HfPtSi (space group Pnma), (001) surface, 11.3 Å film / PET-OMAD-S (machine-learned potential) / surface energy 2.40 J m⁻²
wurtzite AlAs (space group P6₃mc, #186), (101̄0)-oriented surface, t_film = 10.4 Å / AM05 (remark: doubtful: it includes the strain energy of another functional's geometry) / surface energy 0.69 J m⁻²
Sr-La compound SrLa (space group P6̄m2, #187), (112̄0)-oriented surface, t_film = 11.6 Å / PET-MAD-S 1.6 (machine-learned potential) / surface energy 0.55 J m⁻²
neodymium gold silicide NdAu₂Si₂ (space group I4/mmm, #139), (100)-oriented surface, t_film = 4.3 Å / MACE-MPA-0 (machine-learned potential) (remark: not the ground state) / surface energy 0.95 J m⁻²
Pd (space group Fm3̄m, #225), (111)-oriented surface, t_film = 8.9 Å / revPBE (remark: doubtful: it includes the strain energy of another functional's geometry) / surface energy 1.23 J m⁻²; vs experiment: Pd (fcc, Fm-3m): mean surface energy 2.1 J/m²
magnesium cadmium oxide Mg₃Cd₂O₅ (space group Immm, #71), (010)-oriented surface, t_film = 8.9 Å / GGA-PBE (remark: doubtful: it includes the strain energy of another functional's geometry) / surface energy 0.54 J m⁻²
strontium palladium oxide Sr₂PdO₃ (space group Immm, #71), (100)-oriented surface, t_film = 3.6 Å / r²SCAN (remark: doubtful: it includes the strain energy of another functional's geometry) / surface energy 0.95 J m⁻²
B3 CTi, (110)-oriented surface, t_film = 6.7 Å / LDA (remark: doubtful: it includes the strain energy of another functional's geometry) / surface energy 2.20 J m⁻²; vs experiment: CTi (Fm-3m): mean surface energy 1.19 J/m² (polycrystal)